Calculated properties

Within r2SCAN + harmonic transition-state theory, near-interface O vacancy in HfO₂/Si(001) (1.1 Å into the amorphous HfO2 from interface 1, the upper (001) face of Si against HfO2, total charge 0, reaction: the O vacancy + H2 → 2 H on its cations) (remark: one path at one site in one model; the bonds that change differ from those named; more than one step, with one saddle converged; the reactants have a lower arrangement; only H's modes are counted; no tunnelling; not checked against measurements) is found to have a forward H/D kinetic isotope effect at 125 °C of 2.6 and a forward H/D kinetic isotope effect at 400 °C of 2.2.

adsorbed Si₂Cl₆ on iPr-dad-precovered (0.6 nm⁻²) Co/Si-terminated CoSi(100) (1.56 nm² cell, iPr-dad: 1,4-diisopropyl-1,4-diazabutadiene) was studied in optB88-vdW//rev-vdW-DF2 (remark: the same calculation in rev-vdW-DF2 missed its lab check on clean surfaces; an adsorbed state may be short-lived), where its chemisorption or physisorption energy (negative if bound) equals -1.80 eV.

Interstitial Ni at the Ga core of the Lomer edge dislocation in GaAs (F-43m) (Burgers vector 1/2⟨110⟩, line along ⟨110⟩, glide plane (001), core structure: 5/7 ring, one defect per 16.0 Å of line) was studied in HSE06 on r2SCAN geometries (remark: not checked against measurements; the crystal between the cell's cores is strongly sheared), where its equilibrium charge state q at the dislocation core for E_F = E_VBM + 47% of E_g equals 1 e, its stable q (bulk site, E_F 47% of the way from VBM to CBM) equals 0.00 e and its Fermi level above the bulk VBM at which the defect in the bulk changes between charge states +1 and 0 equals 0.60 eV.

A Ga atom (bonded to 6 O; to 5 O without the defect; 2.58 Å from the defect) at two interstitial H from a split H2 (charge 0; as one H on metal and a hydroxyl; the metals nearest to either H are In at 1.8 Å, Ga at 2.6 Å, In at 2.7 Å, In at 2.7 Å and In at 2.8 Å) in amorphous In-Ga oxide (In:Ga = 2:1) was studied in HSE06 on r2SCAN geometries (remark: such values missed their lab check; a learned potential made the glass), where its nuclear quadrupole coupling constant C_Q of ⁷¹Ga equals -11.7 MHz.

Within r²SCAN, a (11-22) slab of hexagonal aluminium nitride (P6₃mc) (wurtzite structure, 18.4 Å slab, relaxed in the 1×1 cell, a corrugated cut whose sides interlock by 0.31 Å, with Al outermost on one side and N on the other, on the side cut with Al outermost, for the outermost N atom) (remark: may depend on the slab's thickness) is found to have an outward relaxation relative to the bulk-terminated position of -0.01 Å, a lateral atomic relaxation from the bulk-truncated position of 0.21 Å, a Bader charge of -2.31 e, a minimum N-Al distance of 1.775 Å and a local magnetic moment of 0.05 Bohr magnetons.

Within HSE, Li substituting for Al (Li_Al) in cubic ordered In₀.₂₅Al₀.₇₅As (P-43m) (an ordered alloy, with the pure elements as reservoirs) (remark: not converged with the cell's size; not checked against measurements) is found to have a formation energy in the -1 charge state with the Fermi level at the valence band maximum of 2.70 eV.

the reaction Ru(EtCp)2* + O* → Ru(EtCp)* + cyclo[C(CH2CH3)(O)CHCHCHCH]* on Ru(10-15) precovered with 5.9 O per nm² (1.69 nm² cell) was studied in harmonic transition-state theory on optB88-vdW//rev-vdW-DF2 (remark: the same calculation in rev-vdW-DF2 missed its lab check on clean surfaces' barriers; the layer rearranges into a higher form than its reference, and a lower one may exist; an adsorbate's ring lies on the surface, and has nearly left its metal; an adsorbed state may be short-lived; the search may have missed a lower arrangement of the layer; only an estimate, as no saddle converged; may be too fast, as any rise to the separated fragments isn't counted), where its log10 k_fwd (s⁻¹ per site, unit coverages) at 200 °C equals -7.9, its log10 k_fwd (s⁻¹ per site, unit coverages) at 300 °C equals -4.0 and its log10 k_fwd (s⁻¹ per site, unit coverages) at 400 °C equals -1.3.

The Ca-Cl pair (Ca_Ga–Cl_O) in monoclinic gallium sesquioxide (charge 0, on the Ga site with 6 O at 1.94 to 2.07 Å and the O site with 3 Ga at 1.84 to 1.94 Å, atom: Ca with 5 O at 2.12 to 2.30 Å and 1 Cl at 2.55 Å, part of the defect) was studied in PBEsol ΔSCF on r2SCAN geometries (remark: such values missed their lab check, which had only other elements), where its Ca 2p binding energy minus that of calcium substituting for gallium in charge state -1 equals 0.53 eV.

Within HISS, C_O-H complex near the a-Al₂O₃/a-InGaZn₄O₇ interface (0.3 Å into the amorphous Al2O3 from interface 1) (remark: one site in one model; a metastable level in HSE06; the passivant doesn't stay bonded at the defect; includes a wider rearrangement of the stack; the same calculation in HSE06 missed its lab check) is found to have a (+5/+4) charge transition level above the a-InGaZn₄O₇ VBM of 3.02 eV.

Within G0W0@ωB97X-D3(BJ)//ωB97X-D3(BJ), gaseous PFBr (name: bromofluorophosphorus) (remark: not checked against measurements) is found to have a binding energy of occupied level 7, counted from the highest, with levels of like energy grouped of 15.9 eV, a binding energy of occupied level 8, counted from the highest, with levels of like energy grouped of 16.4 eV, a binding energy of occupied level 9, counted from the highest, with levels of like energy grouped of 16.4 eV, a binding energy of occupied level 10, counted from the highest, with levels of like energy grouped of 16.9 eV, a binding energy of occupied level 11, counted from the highest, with levels of like energy grouped of 17.0 eV and a binding energy of occupied level 12, counted from the highest, with levels of like energy grouped of 20.3 eV.

cubic barium difluoride (Fm-3m) (fluorite-type structure, in tension along [111], other stresses relaxed) was studied in r²SCAN, where its volumetric strain at a tensile strain of 15% equals 7.5 %, its volumetric strain at a tensile strain of 17.5% equals 9.2 % and its volumetric strain at a tensile strain of 20% equals 11.2 %.

The reaction Cl* + H* → HCl (ligand's removal by adsorbed hydrogen; following HCl → Cl* + H*) on clean copper (111) surface (0.88 nm² cell) was studied in rev-vdW-DF2//r2SCAN+rVV10 (remark: not checked against measurements), where its net reaction energy to the desorbed, separated products equals 1.23 eV, its E_rxn, adsorbed final state, no desorption equals 1.06 eV and its desorption energy of the gaseous product equals 0.17 eV.

the aqueous cleavage of the Ga-O bond of Ga(OH)2(H2O)-OZn(OH)(H2O)2 (a cluster model of an oxide of In, Ga, Zn or Sn, such as IGZO or ITO) by H2O2 (keeping its O-O bond) (3 further explicit waters, etchant at 1 mol/L, a path on which the metal first binds the new group) was studied in ωB97M-V/SMD//B3LYP-D4 (remark: this method missed its lab check; includes the metal's uptake of water; the metal may hold too few waters; forms with a further bridge, which can be much lower, were left out), where its G_rel of the reactant complex (RC) at 25 °C, with the infinitely separated reactants set to zero equals -10.1 kJ/mol, its ΔG‡(TS1) vs. separated reactants (Ga–O formation + H transfer, 25 °C) equals 4.5 kJ/mol, its free energy at 25 °C of the intermediate with the bond unbroken and a new non-aqua ligand on the metal centre, relative to the isolated reactants equals 0.9 kJ/mol and its ΔG_TS2 relative to the free reactants (Ga-O breaking, T = 25 °C) equals 26.2 kJ/mol.

N bound to the V vacancy in hexagonal vanadium aluminium carbide (P6₃/mmc) (N next to 3 Al and 2 V) was studied in RPBE on rescaled r2SCAN geometries (remark: not checked against measurements), where its interstitial N–vacancy binding energy without zero-point correction (positive = attractive) equals 0.13 eV and its E_b(N–vacancy) for interstitial N (positive = bound, incl. r²SCAN ZPE) equals 0.13 eV.

A Zn atom (neighbours O at 1.89 and 1.97 Å; H at 1.58 Å; nearest metal Zn at 3.16 Å; 1.58 Å from the defect) at an O vacancy with one H 2.4 Å away (charge 0; as H on metal; the missing O was bonded to 1 Ga and 3 Zn; the metals nearest to the vacant site are Ga at 1.7 Å, Zn at 2.1 Å, Zn at 2.1 Å, Zn at 2.5 Å and Ga at 3.2 Å) in a-Ga-Zn-O (cation ratio Ga:Zn = 1:5) was studied in HSE06 on r2SCAN geometries (remark: not checked against measurements; a learned potential made the glass; the isotropic part lacks core polarization; this form is never the stable one in HSE06), where its ⁶⁷Zn Fermi contact coupling constant equals -7.9 MHz, its smallest-magnitude principal value of the ⁶⁷Zn hyperfine tensor equals -1.6 MHz, its ⁶⁷Zn hyperfine coupling A_yy (intermediate-magnitude principal value) equals -10.6 MHz and its ⁶⁷Zn hyperfine coupling A_zz (largest-magnitude principal value) equals -11.6 MHz.

Hf₀.₅Zr₀.₅O₂:Gd (Pca2₁, 6.25% cation-site substitution, 1.56% of O sites vacant for charge balance) ((001) film at +2% biaxial strain, one quasi-random Hf15Zr15Gd2O63 cell, uniform polarization reversal through the tetragonal structure) was studied in HSE06 on r2SCAN+rVV10 geometries (remark: the tetragonal structure is no minimum here, so the path may pass by others; 4f levels left out), where its calculated band-gap energy (at the transition state) equals 5.26 eV.

the reaction Co(CO)4* → Co(CO)3* + CO* on Al/Co-terminated CoAl(110) precovered with 4.4 CO per nm² (0.91 nm² cell) was studied in r2SCAN+rVV10//rev-vdW-DF2 (remark: the same calculation in rev-vdW-DF2 missed its lab check on clean surfaces' barriers; no saddle, as the path falls straight to the products; the slab's lower magnetic state isn't used), where its highest energy on the proposed pathway, relative to the vapour-phase reactant equals -3.62 eV.

Within ωB97X-D3(BJ), the protonolysis reaction Al(CH₃)₃(g) + CH₃CH₂OH(g) → Al(CH₃CH₂O)(CH₃)₂(g) + CH₄(g) is found to have a Δ_rS(298 K, 1 bar) of -20.8 J/(mol K) and a ΣZPE(products) − ΣZPE(reactants) of 1.6 kJ/mol.

Within ωB97X-D3(BJ), the transition state for the gas-phase protolysis reaction SiCl(CH₃)₃ + HI → SiClI(CH₃)₂ + CH₄ (singlet path) is found to have a forming H–C bond length of 1.23 Å and a MBO(H···C) for the bond being formed of 0.51.

P on O's site in rutile SnO2 (P42/mnm) (net spin 1 μB at charge +4 and 0 μB at charge +3) was studied in HISS (remark: it has rearranged away from the named sites; one charge is never the lowest (negative U); the same atoms are lower as another defect; an unsure charge correction; such values missed their lab check), where its vertical optical transition energy for electron ionization at q = +3 equals 1.65 eV and its vertical emission energy for radiative hole capture at charge state +3 equals 2.40 eV.

Within r²SCAN, Si on Hf's site next to interstitial H in monoclinic HfO2 (P21/c) (net spin 0 μB at charge +1 and 1 μB at charge 0) (remark: one charge is never the lowest (negative U)) is found to have a mass-weighted atomic displacement between the relaxed +1 and 0 charge states of 5.06 amu^½ Å and a largest atomic displacement between the +1 and 0 charge states of 0.62 Å.

Within PBEsol ΔSCF on r2SCAN+rVV10 geometries, a surface O atom (bonded to 2 H; accepting an H bond from O, donating an H bond to F, donating an H bond to O; 0.2 Å above the adsorbate-free surface's top heavy atom) beside reacted HF (split into F (on Al) and H2O (with OH from the slab, with no bond to the surface)) on hydroxyl-covered α-Al₂O₃(0001) bearing 5.1 bridging and 5.1 terminal OH per nm² (coverage 0.73 per nm²) (remark: its lab check passed, but had no case like this; other products may be lower) is found to have a binding energy E_b of the oxygen 1s level with respect to the vacuum level of the surface without adsorbates (calibrated to one measured line) of 538.46 eV and a XPS chemical shift of O 1s from the substrate component of 1.95 eV.

Within LAK on r2SCAN geometries, an O atom (bonded to 3 Ga; 3.95 Å from the defect) at interstitial H (charge +1; as a hydroxyl; nearest metals Ga at 2.2 Å, Ga at 2.4 Å, Ga at 2.6 Å, Ga at 3.1 Å and Zn at 3.3 Å) in a-Ga-Zn-O (cation ratio Ga:Zn = 2:1) (remark: such values missed their lab check; a learned potential made the glass) is found to have a ¹⁷O quadrupole coupling constant (C_Q) of 4.98 MHz.

An O atom (of a hydroxyl; neighbours Ga at 1.97 Å (which has 5 O), Ga at 2.08 Å (5 O), Ga at 2.11 Å (5 O); H at 0.990 Å; 0.99 Å from the defect) at interstitial H (charge -1; as a hydroxyl; nearest metals Ga at 2.3 Å, Ga at 2.5 Å, Ga at 2.5 Å, Ga at 2.6 Å and Ga at 2.7 Å) in a-InGaZnO (In:Ga:Zn = 1:4:1) was studied in r²SCAN (remark: such values missed their lab check; a learned potential made the glass; it may ionize in a larger cell; metals trap two of the electrons, and in HSE06 such forms are almost never as stable as charge +1), where its ¹⁷O quadrupole coupling constant (C_Q) equals -4.29 MHz and its asymmetry parameter of the nuclear quadrupole interaction equals 0.87.

Within r²SCAN, the As-Zr pair (As_Si–Zr_Si) in α-quartz silicon(IV) oxide (net spin 0 μB at charge +1 and 1 μB at charge 0) (remark: one charge is never the lowest (negative U); one vibration describes it poorly; such values missed their lab check) is found to have a Huang–Rhys factor in charge state +1, starting from the geometry of charge state 0 of 110, a ħΩ (charge +1, +1/0 configuration coordinate) of 23 meV, a Huang–Rhys factor in charge state 0, starting from the geometry of charge state +1 of 89 and a ħΩ (charge 0, +1/0 configuration coordinate) of 25 meV.

The B-Ge pair (B_C–Ge_Si) in 4H-carborundum (4H polytype, charge +1, spin 1, on the hexagonal site of Si and the quasi-cubic site of C, about C1 symmetry, nucleus: Ge with 3 C at 1.94 to 1.96 Å and 1 B at 2.04 Å, part of the defect, 2.04 Å from the atom with the most spin) was studied in PBEsol on HSE06 geometries (remark: the ground state is unsure), where its atomic spin population (Voronoi partitioning) equals 0.067 electrons.

An H atom (of a hydroxyl; nearest O at 0.980 and 1.78 Å; its O has Zn at 2.01 Å (which has 4 O), In at 2.24 Å (4 O)) at interstitial H (charge -1; as a hydroxyl; nearest metals Zn at 2.5 Å, Zn at 2.6 Å, In at 2.7 Å, In at 2.8 Å and In at 3.1 Å) in amorphous In-Ga-Zn oxide (In:Ga:Zn = 1:3:6) was studied in r²SCAN (remark: such values missed their lab check, which had only other elements; a learned potential made the glass; metals trap two of the electrons, and in HSE06 such forms are almost never as stable as charge +1), where its ²H quadrupole coupling constant C_Q equals 0.242 MHz and its asymmetry parameter of the nuclear quadrupole interaction equals 0.04.

gaseous La(NH2)(OiPr)2 (name: amidodiisopropoxolanthanum) was studied in ωB97X-D3(BJ), where its distance between the lanthanum and nitrogen atoms equals 2.317 Å, its distance from central La to ligand O equals 2.192 Å, its angle between the La–N and La–O bonds equals 114 deg and its ∠O–La–O equals 120 deg.

a single C atom adsorbed on clean InP(110) was studied in r2SCAN+rVV10 (remark: this method missed its lab check on barriers; the adatom is only metastable, as it can enter the surface; a lower route may have been missed; a lower site may have been missed; the adatom is metastable, as it's lower once it enters or rearranges the surface; it may sink or react before it hops), where its hopping diffusion barrier E_hop along the lowest-barrier direction equals 1.124 eV.

Within optB88-vdW//rev-vdW-DF2, RhCl₃* + H* → RhCl₂* + HCl* on Al/Rh-terminated RhAl(110) with 11.9 H·nm⁻² preadsorbed (1.01 nm² cell) (remark: the same calculation in rev-vdW-DF2 missed its lab check on clean surfaces' barriers; it may split as it lands; the layer rearranges into a higher form than its reference, and a lower one may exist) is found to have a transition-state energy relative to the separately adsorbed reactants of 1.74 eV.

Within PBEsol on r2SCAN geometries, the recoil ejection of O from the surface of initially bare W(110), then modified (added O: 10.6 per nm²) (kick along the outward normal to the O atom, which has 3 O-W bonds to the surface and is outermost, 0.85 nm² cell at 0 K) (remark: the same calculation in r2SCAN missed its lab check on differences between elements' cohesive energies) is found to have an energy required to fully detach neutral O without re-optimisation of any atomic positions of 7.66 eV.

Within rev-vdW-DF2 on r2SCAN+rVV10 geometries, the reaction In-O + H2 → In-H + H-O of one molecule with one In-O bond in glassy In₂O₃ (lowest found in a search over such bonds) (remark: the same calculation in r2SCAN+rVV10 missed its lab check on reaction energies; a learned potential made the glass; the search is unsure in glasses with a metal; reducing the cations instead may be far more favourable; the attacked bond doesn't fully break) is found to have an energy of the product minus that of the free molecule plus the empty glass of -0.34 eV.